DFT results

[DFT-HSE06] Zn3CoBr8, ultrathin sheet (remark: doubtful: the run may have ended in a false, metastable or unconverged electronic or spin state): CBM depth below vacuum = 5.26 eV
[rev-vdW-DF2] PTeBiSe2, ultrathin sheet (remark: doubtful): CBM depth below vacuum = 4.78 eV
[PW91] CdZnCl4, sheet, +1% biaxial strain in its plane: CBM depth below vacuum = 4.01 eV
[WC] InSb3Se6, ultrathin sheet (remark: doubtful): CBM depth below vacuum = 4.73 eV
[vdW-DF-C09] WSSe, ultrathin sheet, uniaxial strain εxx = +4%, x ∥ shortest lattice vector: CBM depth below vacuum = 3.97 eV
[PBE+D3] As4S3Se3, ultrathin sheet, in the Sb4S3Se3 lattice (remark: doubtful): CBM depth below vacuum = 5.22 eV
[DFT-PBE] WRe2S3Se3, sheet, +2% biaxial strain in its plane (remark: doubtful): CBM depth below vacuum = 4.21 eV
[rVV10] GeBi2Se2Te2, sheet (remark: doubtful): CBM depth below vacuum = 5.78 eV
[DFT-PBE] manganese dichloride, ultrathin sheet: CBM depth below vacuum = 4.56 eV
[HSE06@PBE] In3GaSe3S, sheet, -1.2% biaxial strain in its plane (remark: doubtful): CBM depth below vacuum = 3.65 eV
[HSE06@PBE] BiSb3S6, ultrathin sheet: CBM depth below vacuum = 4.84 eV
[DFT-r2SCAN] CaH2O2, ultrathin sheet, in-plane εxx = εyy = +3%: CBM depth below vacuum = 0.81 eV
[AM05] WMoS4, sheet, -2% uniaxial strain along a shortest lattice vector: CBM depth below vacuum = 3.86 eV
[optB86b-vdW] In3Se2S, sheet, +0.5% biaxial strain in its plane (remark: doubtful): CBM depth below vacuum = 4.77 eV
[rSCAN] In2SeS, ultrathin sheet (remark: doubtful): CBM depth below vacuum = 4.50 eV
[DFT-PBE] Sb4Se3Te3, ultrathin sheet, uniaxial strain εxx = +1.5%, x ∥ shortest lattice vector: CBM depth below vacuum = 4.74 eV
[DFT-r2SCAN] MoSTe, sheet (remark: doubtful): CBM depth below vacuum = 3.49 eV
[DFT-PBE] ZrSn3S8, ultrathin sheet, -0.75% in-plane uniaxial strain perpendicular to the shortest lattice vector: CBM depth below vacuum = 5.86 eV
[revPBE] PtTe2, sheet, +1% biaxial strain in its plane: CBM depth below vacuum = 3.99 eV
[LDA+U] Mg2SnBr6, ultrathin sheet: CBM depth below vacuum = 3.83 eV
[rev-vdW-DF2] Sc4SeS5, sheet (remark: doubtful): CBM depth below vacuum = 5.40 eV
[rSCAN] HfSSe, ultrathin sheet (remark: doubtful): CBM depth below vacuum = 4.96 eV
[DFT-HSE06] HfSe3, sheet: CBM depth below vacuum = 4.65 eV
[DFT (LDA)] PbSnO2, ultrathin sheet, in-plane εxx = εyy = +3.2%: CBM depth below vacuum = 2.77 eV
[DFT-PBEsol] ZrTiSn2S8, sheet: CBM depth below vacuum = 5.77 eV
[HSE06+D3(BJ)] GeSnI4, sheet, +1.5% biaxial strain in its plane: CBM depth below vacuum = 3.94 eV
[DFT (LDA)] Ga4TeSeS2, ultrathin sheet, in-plane εxx = εyy = +2% (remark: doubtful): CBM depth below vacuum = 4.54 eV
[DFT-PBE] HfSTe, ultrathin sheet, in-plane εxx = εyy = +1%: CBM depth below vacuum = 4.60 eV
[DFT-PBE] WMoS2Se2, ultrathin sheet: CBM depth below vacuum = 4.00 eV
[DFT (LDA)] TiPt2Se3S3, ultrathin sheet (remark: doubtful): CBM depth below vacuum = 5.62 eV
[DFT-PBEsol] SnPtS4, sheet: CBM depth below vacuum = 4.89 eV
[DFT-PBE] BiInSeTe2, ultrathin sheet (remark: doubtful): CBM depth below vacuum = 4.82 eV